{"formula": "*IrH(CO) → *Ir(CO) + *H over Ir(111)", "xc": "harmonic transition-state theory on rev-vdW-DF2", "remark": "this method missed its lab check on barriers", "log₁₀ of the forward rate constant k_f (s⁻¹) at 200 °C": 10.7, "log₁₀ of the forward rate constant k_f (s⁻¹) at 300 °C": 11.2, "log₁₀ of the forward rate constant k_f (s⁻¹) at 400 °C": 11.5, "log10 of the reverse rate constant in s⁻¹ at 300 °C, per site at unit coverages": 12.1}
{"formula": "surface reaction CH2CC(ads) + O(ads) → CHCC(ads) + OH(ads) on Mo(110)", "xc": "harmonic transition-state theory on rev-vdW-DF2", "remark": "this method missed its lab check on barriers", "base-10 logarithm of the per-site forward rate constant in s⁻¹ at 200 °C and unit coverages": -1.5, "base-10 logarithm of the per-site forward rate constant in s⁻¹ at 300 °C and unit coverages": 1.0, "base-10 logarithm of the per-site forward rate constant in s⁻¹ at 400 °C and unit coverages": 2.7, "log10 of the reverse rate constant in s⁻¹ at 300 °C, per site at unit coverages": 7.2}
{"formula": "CH3C(C)(CH3)NH2* → CH3C(C)CH3* + NH2* on Ru(0001)", "xc": "harmonic transition-state theory on optB88-vdW//rev-vdW-DF2", "remark": "the same calculation in rev-vdW-DF2 missed its lab check on barriers", "log₁₀ of the forward rate constant k_f (s⁻¹) at 200 °C": 4.1, "log₁₀ of the forward rate constant k_f (s⁻¹) at 300 °C": 5.8, "log₁₀ of the forward rate constant k_f (s⁻¹) at 400 °C": 7.0, "log10 of the reverse rate constant in s⁻¹ at 300 °C, per site at unit coverages": 1.0}
{"formula": "the reaction Co(iPr-dad)2* → Co(iPr-dad)* + iPr-dad* on Si-terminated CoSi2(111) precovered with 4.0 I per nm²", "case": "1.49 nm² cell, iPr-dad: 1,4-diisopropyl-1,4-diazabutadiene", "xc": "harmonic transition-state theory on rev-vdW-DF2", "remark": "this method missed its lab check on clean surfaces' barriers; the path may rise further; only an estimate, as no saddle converged; may be too fast, as any rise to the separated fragments isn't counted", "log₁₀ of the forward rate constant k_f (s⁻¹) at 200 °C": -5.8, "log₁₀ of the forward rate constant k_f (s⁻¹) at 300 °C": -2.6, "log₁₀ of the forward rate constant k_f (s⁻¹) at 400 °C": -0.3, "log₁₀ of the reaction probability per gas-surface collision at 300 °C, without blocking by the layer": -13.3}